compound  symmetry  system  functional  work function φ [eV]
triclinic BiHgN(010) surface  No. 2  terminated by Bi₂Hg over Hg  r²SCAN+rVV10  3.71
triclinic TiTa₂O₆(010) surface  No. 2  terminated by Ta over Ti₂O₆  r²SCAN  3.37
tetragonal Ca₅Ge₃(112) surface  No. 140  terminated by 2 Ca over Ca  r²SCAN  2.37
orthorhombic Zr₄AlC₂(010) surface  No. 63  terminated by 2 Zr over Zr  r²SCAN  3.46
orthorhombic Ti₃Ta₃Si₄(001) surface  No. 38  terminated by Ti₂Si₂ over Si  r²SCAN  4.42
Ca2Pt2Ga3Sn  Cm  (001) surface, ending in Ga over Pt  r²SCAN  4.20
orthorhombic La₆SnP₄(010) surface  No. 63  terminated by Sn (out of LaSn) over 2 La, La (out of LaSn) and 2 P  r²SCAN+rVV10  3.18
cubic TaRuAs(110) surface  No. 216  terminated by TaRuAs over TaRuAs  r²SCAN  4.08
cubic Mg₃Ta₂Al₁₈(110) surface  No. 227  terminated by TaAl₃.₅ (out of Mg₂TaAl₄) over 3 Al  r²SCAN  4.28
tetragonal YbPd₂Si₂(101) surface  No. 139  terminated by Pd over Si  r²SCAN  4.89
Ni2In-type MnPtGa(0001) surface  -  terminated by Mn over PtGa  r²SCAN  3.14
cubic Cu₁₃Ge₃MoS₁₆(100) surface  No. 218  terminated by Cu₄Ge (out of Cu₇Ge) over 8 S, Cu₆Ge₂Mo, 8 S, Cu₇Ge and 8 S  r²SCAN  4.67
trigonal La₂Pd₃AuSn₂(101̄1) surface  No. 156  terminated by Sn over La  r²SCAN  3.59
orthorhombic SrLa₃Te₄(110) surface  No. 65  terminated by SrLa over 2 Te  r²SCAN+rVV10  3.28
orthorhombic Fe₁₄CoGe(001) surface  No. 65  terminated by Fe₂CoGe over 4 Fe  r²SCAN  4.58
tetragonal LaCo₄B₄(130) surface  No. 86  terminated by B over CoB  r²SCAN  4.00
tetragonal Ca₂Mn₃CuGe₄(001) surface  No. 115  terminated by a half layer of Ca over Ge and 2 Mn  r²SCAN  2.70
tetragonal LaCuAl₃(101) surface  No. 107  terminated by a half layer of La over Al and Cu  r²SCAN  3.12
orthorhombic CaIr₂O₆(010) surface  No. 62  terminated by O over O and 2 Ir  r²SCAN  5.34
hexagonal Co₂Ta₉S₆(101̄0) surface  No. 189  terminated by TaS₂ over Ta  r²SCAN  4.70
orthorhombic Zn₂NiO₄(110) surface  No. 74  terminated by a half layer of Zn over ZnNiO₄  r²SCAN  5.84
La3PdAl3Ge2  P-62m  (0001) surface, ending in La3Pd over Al3Ge2  r²SCAN  2.97
MgCu2-type GdAl₂(110) surface  -  terminated by Al over GdAl  r²SCAN  4.35
tetragonal Ba₃Ti₂S₇(001) surface  No. 139  terminated by S over Ba  r²SCAN  3.98